First-principles data

Task: estimate the r2SCAN+U+rVV10 result for CdI2-type cobalt dibromide (0001) (Br termination above Co, from the bulk band edges).
Answer: electron affinity χ 4.40 eV

Task: estimate the r2SCAN result for La2Au (001) (space group Pnma, orthorhombic) (La termination above LaAu).
Answer: surface energy 0.83 J/m2

Q: What does r2SCAN with HSE06 band edges give for a Mg monovacancy in BaCa2MgSi2O8 (space group P-3, trigonal)?
A: The (-/2-) charge transition level above the VBM is 1.74 eV and the (-/2-) charge transition level below the CBM is 5.19 eV.

Q: What does HSE06 give for a N substitutional on O in Y6MoO12 (space group R-3, rhombohedral) (site 18f at 0.04 0.18 0.89)?
A: The (3+/2+) charge transition level above the VBM is 1.48 eV and the (3+/2+) charge transition level below the CBM is 2.37 eV.

Task: estimate the r2SCAN result for PrCuSn2 (131) (space group Cmcm, orthorhombic) (Cu termination above Sn).
Answer: surface energy 0.65 J/m2

Q: What does r2SCAN+rVV10 give for the (0001) surface of GeAs4Se7 (space group P-3m1) (ending in Se over As, Se and Ge and, on the other side, ending in Se over As, Se and As)?
A: The surface energy γ̄ (mean of top and bottom surfaces) is 0.17 J/m2, the E_cleav is 21.5 meV/Å² and the mean tensile surface stress τ (in-plane average) is 0.2 N/m.

Task: estimate the r2SCAN with HSE06 band edges result for As vacancy in Cu3AsS4 (space group I-42m) (in the growth that favours it most) (remark: further charges may be stable).
Answer: formation energy at the VBM for charge state +1 1.12 eV, formation energy at the VBM for charge state -1 2.22 eV, formation energy at the VBM for charge state -2 3.16 eV and formation energy at the VBM for charge state -3 4.50 eV

Task: estimate the r2SCAN result for YGa (010) (space group Cmcm, orthorhombic) (Y termination above Ga).
Answer: mean tensile surface stress (τ11 + τ22)/2 1.0 N/m